{"formula": "CF3COOH adsorbed on Si(100)-(2×1) with one OH and one H per dimer, all OH on the same side of the row", "case": "coverage 0.85 per nm², reacted: 1 of its O on 1 Si, 1 of its C on 1 Si, inserted into a surface bond, and in the surface 1 Si-Si bond opened", "xc": "r2SCAN+rVV10", "remark": "not checked against measurements; other products may be lower", "E_ads for reactive adsorption from the gas phase (negative if exothermic) [eV]": -1.48}
{"formula": "trifluoroacetylacetone (enol) adsorbed on hydroxylated monoclinic HfO2(-111), with 2.3 terminal OH and 2.3 bridging OH per nm²", "case": "coverage 0.76 per nm², reacted: split into C5H4O2F3 (on Hf) and H (on O), 1 O-H bond opened", "xc": "rev-vdW-DF2//r2SCAN+rVV10", "remark": "not checked against measurements; other products may be lower", "E_ads for reactive adsorption from the gas phase (negative if exothermic) [eV]": -1.77}
{"formula": "methyl alcohol adsorbed on a bare (10-10)-oriented GaN substrate", "case": "coverage 1.01 per nm², reacted: split into CH3O (on Ga) and H (on N), 1 O-H bond opened", "xc": "rev-vdW-DF2//r2SCAN+rVV10", "remark": "not checked against measurements; other products may be lower", "E_ads for reactive adsorption from the gas phase (negative if exothermic) [eV]": -2.18}
{"formula": "SiH2Cl2 on Ru(0001) precovered with 0.25 ML O in hcp sites, (2×2) cell", "case": "coverage 0.99 per nm², reacted: split into SiHCl (on O and Ru), H (on Ru) and Cl (on Ru), 1 Si-H and 1 Si-Cl bonds opened", "xc": "r2SCAN+rVV10", "remark": "not checked against measurements; other products may be lower", "E_ads for reactive adsorption from the gas phase (negative if exothermic) [eV]": -2.71}
{"formula": "adsorbed H2S on a hydroxylated wurtzite ZnO(10-10) slab with 3.0 terminal OH, 3.0 bridging OH and 3.0 H2O per square nanometre", "case": "coverage 0.75 per nm², reacted: split into SH (on Zn) and H (on O), 1 S-H bond opened", "xc": "HSE06-D3//r2SCAN+rVV10", "remark": "not checked against measurements; other products may be lower", "E_ads for reactive adsorption from the gas phase (negative if exothermic) [eV]": -0.73}
{"formula": "atomic H adsorbed on α-cristobalite SiO2(101) with 4.9 Si-CH3 per nm²", "case": "coverage 0.61 per nm², reacted: CH4 (with CH3 from the surface, unbound)", "xc": "r2SCAN+rVV10", "remark": "not checked against measurements; other products may be lower", "E_ads for reactive adsorption from the gas phase (negative if exothermic) [eV]": -0.70}
{"formula": "Mo(NMe2)4 adsorbed on bare W(110)", "case": "coverage 0.88 per nm², reacted: split into MoC8H22N4 (on W) and 2 × H (on W), 3 C-H bonds opened and 1 Mo-H bond formed", "xc": "vdW-DF2", "remark": "the same calculation in r2SCAN+rVV10 missed its lab check; other products may be lower", "E_ads for reactive adsorption from the gas phase (negative if exothermic) [eV]": -3.22}
{"formula": "NH on hydroxylated anatase TiO2(001) with 4.7 terminal OH per nm²", "case": "coverage 0.78 per nm², reacted: NH2 (with H from the surface, on O)", "xc": "RPBE-D3//r2SCAN+rVV10", "remark": "not checked against measurements; the real surface's reconstruction is left out; other products may be lower", "E_ads for reactive adsorption from the gas phase (negative if exothermic) [eV]": -2.13}
{"formula": "H2Se(ads) on bare α-phase Al2O3(0001)", "case": "coverage 0.73 per nm², reacted: split into SeH (on Al) and H (on O), 1 Se-H bond opened", "xc": "rev-vdW-DF2//r2SCAN+rVV10", "remark": "not checked against measurements; other products may be lower", "E_ads for reactive adsorption from the gas phase (negative if exothermic) [eV]": -1.54}
{"formula": "SiCl4 adsorbate on a clean ZrN(100) substrate", "case": "coverage 0.73 per nm², reacted: split into SiCl3 (on Zr) and Cl (on Zr), 1 Si-Cl bond opened", "xc": "rev-vdW-DF2", "remark": "the same calculation in r2SCAN+rVV10 missed its lab check; other products may be lower", "E_ads for reactive adsorption from the gas phase (negative if exothermic) [eV]": -3.69}
{"formula": "BCl3 on the clean bixbyite In2O3(111) surface", "case": "coverage 0.56 per nm², reacted: split into BCl2 (on O) and Cl (on In), 1 B-Cl bond opened", "xc": "ωB97M-V//r2SCAN+rVV10", "remark": "not checked against measurements; other products may be lower", "E_ads for reactive adsorption from the gas phase (negative if exothermic) [eV]": -3.54}
{"formula": "HCOOH on AlN(0001) where each top Al atom carries either NH2 (three in four) or NH3 (one in four)", "case": "coverage 1.00 per nm², reacted: split into CHO2 (unbound) and H (on N), 1 O-H bond opened", "xc": "HSE06-D3//r2SCAN+rVV10", "remark": "not checked against measurements; the slab has an unscreened polarization field; other products may be lower", "E_ads for reactive adsorption from the gas phase (negative if exothermic) [eV]": -0.94}
{"formula": "clean Si-Co-Si trilayer-terminated CoSi2(111) with adsorbed N2O", "case": "coverage 0.91 per nm², reacted: split into N2 (on Co) and O (on Si), 1 N-O bond opened", "xc": "vdW-DF2", "remark": "not checked against measurements; other products may be lower", "E_ads for reactive adsorption from the gas phase (negative if exothermic) [eV]": -3.78}
{"formula": "SiH2I2 adsorbed on hydroxylated monoclinic ZrO2(-111), with 4.5 bridging OH per nm²", "case": "coverage 0.75 per nm², reacted: split into SiH2 (on O and Zr), I (on Zr) and I (unbound), 2 I-Si bonds opened", "xc": "rev-vdW-DF2//r2SCAN+rVV10", "remark": "not checked against measurements; other products may be lower", "E_ads for reactive adsorption from the gas phase (negative if exothermic) [eV]": -2.18}
{"formula": "AlMe2(OiPr) adsorbed on Si0.5Ge0.5(100)-(2×1), with one Cl on each dimer atom", "case": "coverage 0.82 per nm², reacted: split into AlC4H10OCl (with Cl from the surface, unbound) and CH3 (on Ge), 1 Al-C bond opened", "xc": "HSE06-D3//r2SCAN+rVV10", "remark": "not checked against measurements; one random arrangement of the alloy; counts from the monomer, though the vapour can be largely dimers; other products may be lower", "E_ads for reactive adsorption from the gas phase (negative if exothermic) [eV]": -1.59}
{"formula": "Ga(NMe2)3 adsorbed on bare β-Ga2O3(010)", "case": "coverage 0.73 per nm², reacted: split into GaC4H12N2 (on Ga and O) and C2H6N (on Ga), 1 Ga-N bond opened", "xc": "rev-vdW-DF2//r2SCAN+rVV10", "remark": "not checked against measurements; counts from the monomer, though the vapour can be largely dimers; the surface is metastable, as it has a lower form; other products may be lower", "E_ads for reactive adsorption from the gas phase (negative if exothermic) [eV]": -4.46}
{"formula": "atomic N adsorbed on Ge(100)-(2×1), with one OH and one H on each dimer, and every OH on the same side of the row", "case": "coverage 0.78 per nm², reacted: NH (with H from the surface, on Ge)", "xc": "rev-vdW-DF2//r2SCAN+rVV10", "remark": "not checked against measurements; other products may be lower", "E_ads for reactive adsorption from the gas phase (negative if exothermic) [eV]": -4.20}
{"formula": "SiMe3(NMe2) adsorbed on bare Ti(0001)", "case": "coverage 0.84 per nm², reacted: split into SiC5H14N (on Ti) and H (on Ti), 1 C-H bond opened", "xc": "vdW-DF2", "remark": "the same calculation in r2SCAN+rVV10 missed its lab check; other products may be lower", "E_ads for reactive adsorption from the gas phase (negative if exothermic) [eV]": -2.01}
{"formula": "acetic acid adsorbed on bare rutile SnO2(110)", "case": "coverage 0.78 per nm², reacted: split into C2H3O2 (on Sn) and H (on O), 1 O-H bond opened", "xc": "rev-vdW-DF2//r2SCAN+rVV10", "remark": "depends on the slab's thickness; other products may be lower", "E_ads for reactive adsorption from the gas phase (negative if exothermic) [eV]": -2.65}
{"formula": "Zr(NMe2)4 adsorbed on TiN(111), with a full layer of O in the places of the next N", "case": "coverage 0.68 per nm², reacted: split into ZrC6H18N3 (on O) and C2H6N (on Ti), 1 Zr-N bond opened", "xc": "rev-vdW-DF2", "remark": "not checked against measurements; an idealized termination; other products may be lower", "E_ads for reactive adsorption from the gas phase (negative if exothermic) [eV]": -2.49}
{"formula": "ClF3 on bare C54-phase TiSi2(001)", "case": "coverage 0.64 per nm², reacted: split into Cl (on Ti) and 3 × F (on Ti), 3 Cl-F bonds opened", "xc": "rev-vdW-DF2", "remark": "not checked against measurements; the thin slab distorts; the surface is metastable, as it has a lower form", "E_ads for reactive adsorption from the gas phase (negative if exothermic) [eV]": -14.26}
{"formula": "HCl adsorbed on bare 4H-SiC(11-20)", "case": "coverage 0.93 per nm², reacted: split into Cl (on Si) and H (on C), 1 Cl-H bond opened", "xc": "RPBE-D3//r2SCAN+rVV10", "remark": "the same calculation in r2SCAN+rVV10 missed its lab check; other products may be lower", "E_ads for reactive adsorption from the gas phase (negative if exothermic) [eV]": -3.09}
{"formula": "WCl6 adsorption complex on clean Co(0001)", "case": "coverage 1.19 per nm², reacted: split into WCl4 (on Co) and 2 × Cl (on Co), 2 W-Cl bonds opened", "xc": "rev-vdW-DF2", "remark": "the same calculation in r2SCAN+rVV10 missed its lab check; other products may be lower", "E_ads for reactive adsorption from the gas phase (negative if exothermic) [eV]": -5.17}